{"compound": "amorphous In-Ga-O with In:Ga = 3:1", "system": "H atom (neighbours Ga at 1.88 Å (which has 5 O), In at 1.92 Å (4 O), In at 2.25 Å (5 O); nearest O at 2.47 and 2.48 Å) at an O vacancy holding one H (charge -1; as H on metal; the missing O was bonded to 3 In and 1 Ga; nearest metals In at 1.9 Å, In at 2.0 Å, Ga at 2.1 Å, In at 2.7 Å and Ga at 3.7 Å)", "method": "LAK on r²SCAN geometries", "remark": "such values missed their lab check, which had only other elements; a learned potential made the glass; it may ionize in a larger cell; metals trap two of the electrons, and in HSE06 such forms are almost never as stable as charge +1", "quadrupole coupling C_Q of ²H [MHz]": 0.050, "field-gradient asymmetry η": 0.37}
{"compound": "BN", "space_group": "F-43m", "system": "vacancy of B next to interstitial H, charge +1, spin 3/2, about C3v symmetry, nucleus: N with 4 B at 1.56 to 1.57 Å, 2.41 Å from the atom with the most spin, mean of 6 alike", "method": "r²SCAN on HSE06 geometries", "remark": "a state with opposed spins is lower; not HSE06's ground state; in a test radical the isotropic part was over 25% off the all-electron value", "isotropic ¹⁴N hyperfine coupling a [MHz]": 2.75, "axial ¹⁴N hyperfine coupling b (A∥ = a + 2b) [MHz]": 1.12}
{"compound": "TaAl3", "space_group": "I4/mmm", "system": "D022 structure, under a constant hydrostatic pressure of 4 GPa, in tension along [001], other stresses relaxed, stress and strain counted from the hydrostatic state", "method": "r²SCAN", "volume change (at 1% tensile strain) [%]": 0.7, "volume change (at 2.5% tensile strain) [%]": 1.7, "volume change (at 5% tensile strain) [%]": 3.6, "volume change (at 7.5% tensile strain) [%]": 5.5, "volume change (at 10% tensile strain) [%]": 7.4, "volume change (at 12.5% tensile strain) [%]": 9.5}
{"compound": "(0001) surface of β-Si3N4 bearing 6.0 NH2 and 6.0 NH per square nanometer", "system": "band of the N-H stretch of weakly hydrogen-bonded NH2 bonded to Hf and Si (the higher in wavenumber of 2 such; one mode per cell) at the reacting site after the step N-H* + HfBr4 → N-HfBr3* + HBr, supercell cross-section 1.5 nm²", "method": "GGA-PBEsol", "remark": "not checked against measurements; the product may have lower forms", "infrared intensity (per cell, field normal to the surface) [km/mol]": 4.2}